Calculated properties

* the gas-phase dissociative electron attachment e⁻ + MoO(OMe) → MoO + OCH3⁻: PBE0-D3(BJ)//ωB97X-D3(BJ) (remark: not checked against measurements) thermochemical onset at 0 K 2.95 eV
* FeCl2(CO)2⁻ + CO channel of dissociative attachment to FeCl2(CO)3 in the gas phase: PBE0-D3(BJ)//ωB97X-D3(BJ) (remark: not checked against measurements; a ground state's spin is unsure) thermochemical onset at 0 K -2.43 eV
* electron-impact ion-pair formation from gas-phase Ru(C2H4)(CO)2 producing Ru(C2H4)(CO)⁻ and CO⁺: CCSD(T)//ωB97X-D3(BJ) (remark: not checked against measurements) thermochemical onset at 0 K 14.62 eV
* Br atom elimination from IrClBr upon gas-phase electron capture to leave the IrCl⁻ anion: PBE0-D3(BJ)//ωB97X-D3(BJ) (remark: not checked against measurements; a ground state's spin is unsure) thermochemical onset at 0 K 1.68 eV
* Cl atom elimination from ZrCl4(OH2) upon gas-phase electron capture to leave the ZrCl3(OH2)⁻ anion: PBE0-D3(BJ)//ωB97X-D3(BJ) (remark: not checked against measurements; a ground state's spin is unsure) thermochemical onset at 0 K 3.81 eV
* the gas-phase dissociative ionization e⁻ + SnO(OH) → SnO + OH⁺ + 2 e⁻: ωB97M-V//ωB97X-D3(BJ) (remark: not checked against measurements) thermochemical onset at 0 K 14.99 eV
* formation of the TiF3⁺/OH⁻ ion pair in electron collisions with free TiF3(OH) molecules: r²SCAN-D4//ωB97X-D3(BJ) (remark: not checked against measurements) thermochemical onset at 0 K 12.20 eV
* gas-phase electron-impact dissociative ionization e + PH2(NCO) → PH2⁺ + NCO + 2e: ωB97M-V//ωB97X-D3(BJ) (remark: not checked against measurements) thermochemical onset at 0 K 13.28 eV
* gas-phase EI fragmentation pathway SiH2(NiPr2) + e⁻ → SiH(NiPr2) + H⁺ + 2e⁻: B2GP-PLYP-D3(BJ)//ωB97X-D3(BJ) (remark: not checked against measurements) thermochemical onset at 0 K 15.69 eV
* electron ionization of gaseous Os(OH)4 with neutral loss of Os(OH)3 to leave OH⁺ and 2 free electrons: PBE0-D3(BJ)//ωB97X-D3(BJ) (remark: not checked against measurements; a ground state's spin is unsure) thermochemical onset at 0 K 16.04 eV
* gas-phase dissociative electron attachment e⁻ + Si(NMe2)(OMe) → Si(OMe)⁻ + NMe2: CCSD(T)//ωB97X-D3(BJ) (remark: not checked against measurements) thermochemical onset at 0 K 3.55 eV
* gas-phase ion-pair formation e⁻ + AsH(vinyl) → As(vinyl)⁺ + H⁻ + e⁻: CCSD(T)//ωB97X-D3(BJ) (remark: not checked against measurements) thermochemical onset at 0 K 10.49 eV
* gas-phase dissociative electron attachment e⁻ + LaCl2(OiPr) → LaCl(OiPr) + Cl⁻: ωB97M-V//ωB97X-D3(BJ) (remark: not checked against measurements) thermochemical onset at 0 K 1.79 eV
* the gas-phase dissociative ionization e⁻ + AsCl2(SH) → AsCl2 + SH⁺ + 2 e⁻: PBE0-D3(BJ)//ωB97X-D3(BJ) (remark: not checked against measurements) thermochemical onset at 0 K 12.85 eV
* gas-phase dissociative electron attachment e⁻ + Ir(allyl)(CO) → Ir(CO)⁻ + allyl: r²SCAN-D4//ωB97X-D3(BJ) (remark: not checked against measurements) thermochemical onset at 0 K 1.60 eV
* dissociative electron ionisation of an isolated S(O)H2 molecule into S(O)H⁺, atomic hydrogen and 2 outgoing electrons: ωB97M-V//ωB97X-D3(BJ) (remark: not checked against measurements) thermochemical onset at 0 K 12.34 eV
* CH2FCH⁺ (rearranged) + H + 2e⁻ channel in the electron ionization of gas-phase CH2FCH2, parent molecule: 2-fluoroethyl radical: PBE0-D3(BJ)//ωB97X-D3(BJ) (remark: not checked against measurements) thermochemical onset at 0 K 11.51 eV
* gas-phase electron-impact dissociative ionization e + AlH(OSiH3) → AlH⁺ + SiH3O + 2e: PBE0-D3(BJ)//ωB97X-D3(BJ) (remark: not checked against measurements) thermochemical onset at 0 K 12.40 eV
* gas-phase dissociative electron attachment e⁻ + ZrCpH → ZrH + Cp⁻: ωB97M-V//ωB97X-D3(BJ) (remark: not checked against measurements; a ground state's spin is unsure) thermochemical onset at 0 K 2.95 eV
* negative-ion formation pathway Al(SH) + e⁻ → SH⁻ + Al in the gas phase: CCSD(T)//ωB97X-D3(BJ) (remark: not checked against measurements) thermochemical onset at 0 K 1.64 eV
* gas-phase ion-pair dissociation e⁻ + PbOF → PbF⁺ + O⁻ + e⁻: CCSD(T)//ωB97X-D3(BJ) (remark: not checked against measurements) thermochemical onset at 0 K 8.78 eV
* gas-phase ion-pair formation e⁻ + GeCp(OH) → GeCp⁺ + OH⁻ + e⁻: CCSD(T)//ωB97X-D3(BJ) (remark: not checked against measurements) thermochemical onset at 0 K 7.63 eV
* the gas-phase ion-pair formation e⁻ + RuClBr2 → RuBr2⁺ + Cl⁻ + e⁻: ωB97M-V//ωB97X-D3(BJ) (remark: not checked against measurements; a ground state's spin is unsure) thermochemical onset at 0 K 8.22 eV
* gas-phase dissociative ionization e⁻ + SiMe2(NEtMe) → SiMe(NEtMe) + CH3⁺ + 2 e⁻: ωB97M-V//ωB97X-D3(BJ) (remark: not checked against measurements) thermochemical onset at 0 K 11.69 eV
* dissociative electron ionisation of an isolated IrCl(PF3) molecule into Ir(PF3)⁺, atomic chlorine and 2 outgoing electrons: ωB97M-V//ωB97X-D3(BJ) (remark: not checked against measurements) thermochemical onset at 0 K 11.64 eV
* the gas-phase dissociative electron attachment e⁻ + InH(OMe) → In(OMe) + H⁻: B2GP-PLYP-D3(BJ)//ωB97X-D3(BJ) (remark: not checked against measurements) thermochemical onset at 0 K 0.21 eV
* the gas-phase dissociative electron attachment e⁻ + InMe2(StBu) → InMe(StBu)⁻ + CH3: ωB97M-V//ωB97X-D3(BJ) (remark: not checked against measurements) thermochemical onset at 0 K 0.82 eV
* gas-phase ion-pair dissociation e⁻ + CF3OCHF2 → CF3OCHF⁺ + F⁻ + e⁻, parent molecule: difluoromethyl trifluoromethyl ether: ωB97M-V//ωB97X-D3(BJ) (remark: not checked against measurements) thermochemical onset at 0 K 9.75 eV
* gas-phase DEA reaction ZrCl3(OSiH3) + e⁻ → ZrCl2(OSiH3) + Cl⁻: B2GP-PLYP-D3(BJ)//ωB97X-D3(BJ) (remark: not checked against measurements) thermochemical onset at 0 K 1.52 eV
* gas-phase dissociative electron attachment e⁻ + CuCp(N2) → CuCp⁻ + N2: r²SCAN-D4//ωB97X-D3(BJ) (remark: not checked against measurements; a structure keeps a stray imaginary mode) thermochemical onset at 0 K 0.54 eV
* gas-phase electron-impact dissociative ionization TaCl4(OAc) + e⁻ → OAc⁺ (rearranged) + TaCl4 + 2e⁻: r²SCAN-D4//ωB97X-D3(BJ) (remark: not checked against measurements) thermochemical onset at 0 K 12.14 eV
* Os–S bond scission on electron attachment to gas-phase OsS giving Os⁻ and neutral S: ωB97M-V//ωB97X-D3(BJ) (remark: not checked against measurements; includes a large, rough spin-orbit shift) thermochemical onset at 0 K 3.12 eV